Simulation summary

1. single Mo atom adsorbed at the B step edge (triangular microfacet) of Ag(111): transition-state theory on r2SCAN+rVV10 (remark: this method missed its lab check on barriers; the adatom is metastable, as it's lower once it enters or rearranges the surface) rate constant k(25 °C) per path for descent of the step by hopping 71000 s⁻¹, rate constant k(100 °C) per path for descent of the step by hopping 2.1e+06 s⁻¹, rate constant k(250 °C) per path for descent of the step by hopping 9.6e+07 s⁻¹, rate constant k(400 °C) per path for descent of the step by hopping 8.1e+08 s⁻¹
2. amorphous Ga-Zn-O with Ga:Zn = 2:1, O atom (neighbours Ga at 1.84 Å (which has 4 O), Ga at 1.95 Å (3 O), Zn at 2.03 Å (4 O), Zn at 2.38 Å (5 O); 3.26 Å from the defect) at an O vacancy (charge 0; the missing O was bonded to 2 Ga and 1 Zn; nearest metals Ga at 1.5 Å, Ga at 1.5 Å, Zn at 2.3 Å, Ga at 2.9 Å and Ga at 3.3 Å), broadening = 1 eV, energy calibrated to expt. ZnO peak: r2SCAN with half a core hole (remark: not checked against measurements; a learned potential made the glass) X-ray absorption cross-section σ at O K-edge peak 1 of 3 0.97 Mb, peak absorption cross section at the oxygen K edge (2nd peak out of 3) 1.11 Mb, photoabsorption cross-section σ at the 3rd of 3 O K-edge peaks 0.44 Mb
3. Ti in P6$_3$/mmc, free-standing (0001) slab, 0.7 nm thick,, thickness of 3 atomic planes: DFT (r2SCAN) (remark: this method missed its lab check on elements' work functions; magnetic here, unlike the bulk, perhaps spuriously) work function 4.14 eV
4. amorphous Ga$_2$O$_3$ (a-Ga$_2$O$_3$), Ga atom (bonded to 5 O; to 4 O without the defect; 2.69 Å from the defect) at interstitial H (charge +1; as a hydroxyl; nearest metals Ga at 2.4 Å, Ga at 2.5 Å, Ga at 2.7 Å, Ga at 3.0 Å and Ga at 3.5 Å): DFT (r2SCAN) (remark: such values missed their lab check; a learned potential made the glass; includes a lasting rearrangement of the glass; the sign means little, as η is near 1) nuclear quadrupole coupling constant C_Q of ⁷¹Ga -14.5 MHz, EFG asymmetry parameter η 1
5. HfSi$_2$ (hafnium silicide) in Cmcm, C49 structure, axes c < a < b, in shear on (010) along [001], other stresses relaxed: DFT (PBEsol) (remark: the same calculation in r2SCAN missed its lab check) theoretical shear strength at the first true-stress peak 15.2 GPa
6. SiFI2/HfSi(210) (Si termination, lattice parameters b < c < a): rev-vdW-DF2 d$_{min}$(Si–Hf), adsorbate Si to surface Hf 2.64 Å, d$_{min}$(I–Hf), adsorbate I to surface Hf 2.94 Å, length of the F–Si bond in the adsorbed state 1.62 Å, longest Si-I bond length in the adsorbate 2.75 Å
7. amorphous In-Ga-Zn oxide (In:Ga:Zn = 2:3:1), O atom (bonded to 2 In and 1 Ga; to 1 In, 1 Ga and 1 Zn without the defect; 3.46 Å from the defect) at interstitial H (charge +1; as a hydroxyl; nearest metals Zn at 2.5 Å, Ga at 2.6 Å, In at 2.6 Å, In at 2.7 Å and In at 2.7 Å): DFT (r2SCAN) (remark: not checked against measurements; a learned potential made the glass; without the cell's charged background, about 0.2 eV higher per unit of positive charge; with the core hole its sign may differ) O 1s binding energy shift in the initial-state approximation, relative to the O mean in the pristine film -0.04 eV, O 1s binding energy shift without final-state effects, relative to the same atom in the absence of the defect 0.09 eV
8. MoO$_2$Br$_2$ on the Mo/Si-terminated (110) surface of tetragonal MoSi$_2$: r2SCAN+rVV10//rev-vdW-DF2 (remark: the same calculation in rev-vdW-DF2 missed its lab check on binding energies) ΔG$_{ads}$ (harmonic approximation, 200 °C, 10 Pa) -2.74 eV, ΔG$_{ads}$ (harmonic approximation, 300 °C, 10 Pa) -2.44 eV, ΔG$_{ads}$ (harmonic approximation, 400 °C, 10 Pa) -2.15 eV
9. one Ar atom on free-standing single-layer 1H-WSe$_2$ with an opposite-face Se divacancy of minimal separation, physisorbed configuration: r2SCAN+rVV10 calculated band gap at Γ for a periodic sheet of 79 atoms 1.29 eV
10. aqueous oxidation of the Si-Sb bond of SiF3-SbH2 (a cluster model of antimony-doped silicon) by HO2⁻, stepwise oxidative pathway, 1 M etchant, 3 added explicit waters: ωB97M-V/C-PCM//B3LYP-D4 (remark: this method missed its lab check; the change with temperature is unreliable) decadic logarithm of the Eyring–Polanyi rate per bond in s⁻¹ at 80 °C with etchant at 1 mol dm⁻³ 8.3
11. bare Ru(0001), ordered monolayer of the phosphonic acid C12H27O3P (R-PO(OH)2 → RPO3H* + ½ H2, R = dodecyl): BEEF-vdW on rev-vdW-DF2 geometries (remark: this kind of calculation missed its lab check) most favourable monolayer density in terms of energy per molecule (of 3.17, 3.97 and 4.54) 3.17 molecules/nm²
12. ordered Hf$_{0.5}$Zr$_{0.5}$O$_2$ in Pc, Si–vacancy defect pair (Si$_{\mathrm{Hf}}$–V$_{\mathrm{O}}$), polar orthorhombic phase, Hf and Zr in alternate (001) planes, charge +1, spin 1/2, on the O site with 2 Hf and 2 Zr at a mean 2.19 Å, about C1 symmetry, nucleus: Si with 5 O at 1.72 to 1.87 Å, part of the defect, 3.79 Å from the atom with the most spin: r2SCAN on HSE06 geometries (remark: this charge is never the stable one) atomic spin population (Voronoi partitioning) 0.001 electrons
13. fluorinated (111) facet of bixbyite In$_2$O$_3$ carrying 3.4 F per square nanometre, reaction In(dmae)3* → In vacancy + In(dmae)3(g) (dmae = 2-dimethylaminoethoxide) at a top In atom (originally bonded to 3 O and 3 F), 1.78 nm² supercell: HSE06-D3(BJ)//r2SCAN+rVV10 (remark: not checked against measurements; a state may be metastable; crowded by its periodic images) energy change on desorption of the etch product 6.34 eV
14. the aqueous oxidation of the Si-Si bond of SiH2F-SiH3 (a cluster model of silicon) by H2O2 with NH3, 3 further explicit waters, etchant at 1 mol/L, its parts already together, multistep oxidation: LC-ωPBE-D3(BJ)/SMD//B3LYP-D4 (remark: this method missed its lab check) ΔG(separated reactants → reactant complex) at 25 °C 22.3 kJ/mol, ΔG$_{TS1}$ vs. isolated reactants (Si–O bond making plus 2 H transfers, T = 25 °C) 25.9 kJ/mol, Gibbs energy of the addition intermediate at 25 °C measured from the isolated reactants 1.3 kJ/mol, ΔG‡ of TS2 for Si–O formation with Si–Si cleavage, O–O cleavage and H transfer at 25 °C, measured from the separated reactants 51.7 kJ/mol, ΔG(separated reactants → product complex) at 25 °C -517.2 kJ/mol
15. 4H-SiC in P63mc, B on Si's site next to F on C's site, 4H polytype, charge +1, spin 1/2, on the hexagonal site of Si and the quasi-cubic site of C, about C1 symmetry, nucleus: Si with 4 C at 1.89 to 1.92 Å, 3.11 Å from the atom with the most spin: r2SCAN on HSE06 geometries (remark: this charge is never the stable one) atomic spin population (Voronoi partitioning) 0.017 electrons
16. individual Ni atom on the (100) surface of Al: transition-state theory on r2SCAN+rVV10 (remark: this method missed its lab check on barriers; the adatom is metastable, as it's lower once it enters or rearranges the surface; the prefactor is assumed, and may be tenfold off) hopping rate per path in the easiest direction at 25 °C 1.9e+06 s⁻¹, hopping rate per path in the easiest direction at 100 °C 4.9e+07 s⁻¹, hopping rate per path in the easiest direction at 250 °C 2.1e+09 s⁻¹, hopping rate per path in the easiest direction at 400 °C 1.8e+10 s⁻¹
17. H-terminated Si(111) (apart from the reaction site), band of the antisymmetric B-H stretch of BH3 bonded to Si (one mode per cell) at the reacting site after the step B2H6(g) → BH3* + BH3(g) (at two neighbouring top atoms (bare Si and bare Si)), 1.2 nm² surface cell: r2SCAN+rVV10 (remark: not checked against measurements; the product may have lower forms) IR band intensity per simulation cell (electric field along the surface normal) 2.7 km/mol
18. the third intermediate in the aqueous cleavage of the Si-O bond of Si(C(CH3)3)(OH)2-OSiH3 (a cluster model of a low-k film or a silane's monolayer) by HF with H3O⁺, 3 further explicit waters, etchant at 1 mol/L, its parts already together, associative path; at this point: adduct: ωB97M-V/SMD//B3LYP-D4 WBI of the Si–O bond to the leaving group 0.32, IAO charge on the central Si atom 1.79 e, net atomic charge of the leaving O from IAO population analysis -0.83 e, WBI(Si–F, new bond) 0.53
19. HfO$_2$ (amorphous) on WSe$_2$ (monolayer), O atom (bonded to 2 Hf at 1.95 to 1.99 Å with an angle of 108°; 4.0 Å from the defect's centre; 0.8 Å into the amorphous HfO2 from the interface) at a Se vacancy with added 2 H (charge -1; spin moment 1 μB; 2.0 Å into the monolayer WSe2 from the interface) in a stack: r2SCAN ΔSCF on HSE06+D3(BJ) geometries (remark: atoms' shifts narrowly missed their lab check; one small model of the interface; the mean of any spin-split line) defect-induced shift in the O 1s binding energy of the same atom 0.10 eV
20. antiparallel bilayer of GaSe-type AlS on GaS in AbbA AccA stacking, site order bottom to top, uppercase = anion, coherently strained layers: optB86b-vdW (remark: not checked against measurements) energy referenced to the AbbA BaaB stacking configuration 61.46 meV per unit cell, interlayer distance between facing atomic planes 3.717 Å, potential step ΔV (upper minus lower vacuum) 8.3 mV
21. PbZrO3 in Pbam, Mo on Zr's site, with the pure elements as reservoirs: rev-vdW-DF2 with HSE06 band edges (remark: not checked against measurements) defect formation energy at mid-gap 4.30 eV, defect charge state q (E$_F$ at midgap) 2 e
22. bond-breaking step that turns adsorbed HfI$_2$ into adsorbed HfI plus iodine adatom on Hf/N-terminated HfN(100): rev-vdW-DF2 (remark: this method missed its lab check; the saddle has no imaginary mode on a rigid slab) activation energy from the adsorbed reactant 0.84 eV
23. Nb_i (intralayer) in free-standing monolayer 2H-MoS$_2$: rev-vdW-DF2 (remark: the same atoms are lower as another defect; not checked against measurements) binding energy of the free neutral atom to the sheet (positive if bound) 3.14 eV
24. zinc-blende ZnS in F-43m, P on S's site, net spin 1 μB at charge +2 and 0 μB at charge +1: DFT (r2SCAN) (remark: one charge is never the lowest (negative U); the spin is unsure; one charge would lose its carrier to a band; from an extrapolated curve; such barriers missed their lab check, and real ones can be far lower) Marcus hole-capture barrier, q = +1 0.35 eV